[PBEsol on HSE06 geometries] zinc-blende gallium arsenide, Ga_As–Ga_As, charge 0, spin 1, about Cs symmetry, nucleus: As with 4 Ga at 2.45 to 2.47 Å, 3.91 Å from the atom with the most spin (remark: the ground state is unsure; not a gapped ground state in this method; the isotropic part lacks core polarization; in a test radical the isotropic part was over 25% off the all-electron value): A_iso(⁷⁵As) = 31.8 MHz, axial hyperfine interaction parameter b for ⁷⁵As (where A∥ = a + 2b) = -9.72 MHz